DFT results

Compound, Symmetry, System, Functional, Remark, Magnetic moment per atom [μB per atom]
orthorhombic CoFe₅Ga₂Ti₄, "Amm2, orthorhombic", -, DFT-PBEsol, doubtful, 0.58
Ti2Ga, -, "(10-10) film, about 8 Å thick, with Sn for the outermost Ga", DFT-PBEsol, doubtful, 0.07